First-principles data

Crystal & Space group & Case & Theory & Remark & Result \\
\hline
EuAg2Ga2 & I4/mmm & - & DFT-PBEsol & - & mean density of states in a window of roughly ±0.2 eV centred on EF 1.366 states/eV per atom; spin polarization near EF 58.30 %; largest single-site spin moment (m_max) 6.509 μ_B \\
bcc Ta & - & +0.5% biaxial strain in the (111) plane & DFT-HSE06 & - & mean density of states in a window of roughly ±0.2 eV centred on EF 1.077 states/eV per atom; avg. Fermi velocity vF 7.027 10⁵ m/s; strain energy 0.457 meV/atom; mean in-plane stress (negative in compression) 1.101 GPa \\
3R-TaSe2 & R3m & at 2 GPa & HSE06+D3(BJ) & - & mean density of states in a window of roughly ±0.2 eV centred on EF 0.597 states/eV per atom; avg. Fermi velocity vF 3.678 10⁵ m/s \\
MoHfCN & No. 156 & on the lattice of NbMoCN & DFT-r2SCAN & - & mean density of states in a window of roughly ±0.2 eV centred on EF 0.318 states/eV per atom \\
Ta4SiC5 & No. 160 & - & rev-vdW-DF2 & - & mean density of states in a window of roughly ±0.2 eV centred on EF 0.580 states/eV per atom \\
BaPdCuGa & R3m & - & r2SCAN+SOC & - & mean density of states in a window of roughly ±0.2 eV centred on EF 0.611 states/eV per atom \\
ZnCuIrFe & No. 216 & - & optB88-vdW & doubtful: the average over energy may be far from the value at the Fermi level itself, and can even change the other way & mean density of states in a window of roughly ±0.2 eV centred on EF 0.732 states/eV per atom \\
Cu2Sc3Mg & No. 123 & - & DFT-PBEsol & - & mean density of states in a window of roughly ±0.2 eV centred on EF 0.750 states/eV per atom \\
TiSc2N3 & No. 164 & - & LAK & - & mean density of states in a window of roughly ±0.2 eV centred on EF 0.222 states/eV per atom \\
In3Au4La & No. 123 & - & DFT (LDA) & - & mean density of states in a window of roughly ±0.2 eV centred on EF 0.503 states/eV per atom \\
AlYSi2 & No. 164 & - & HISS & - & mean density of states in a window of roughly ±0.2 eV centred on EF 0.240 states/eV per atom \\
Nb3Ru4In & R-3m & +1.5% biaxial strain in the (0001) plane & rMS-RPBEl & - & mean density of states in a window of roughly ±0.2 eV centred on EF 1.099 states/eV per atom \\
Ga4InAlAu2La2 & No. 25 & - & r2SCAN+rVV10+SOC & - & mean density of states in a window of roughly ±0.2 eV centred on EF 0.250 states/eV per atom \\
MnMo2Ti & No. 216 & - & AM05 & - & mean density of states in a window of roughly ±0.2 eV centred on EF 0.684 states/eV per atom; avg. Fermi velocity vF 4.218 10⁵ m/s \\
NiCa2N2 & No. 12 & +0.5% uniaxial strain along [010] & DFT (LDA) & - & mean density of states in a window of roughly ±0.2 eV centred on EF 0.413 states/eV per atom \\
ZnMnSc6N2 & No. 155 & - & DFT-r2SCAN & - & mean density of states in a window of roughly ±0.2 eV centred on EF 0.617 states/eV per atom; spin polarization near EF -37.40 %; largest single-site spin moment (m_max) 4.136 μ_B \\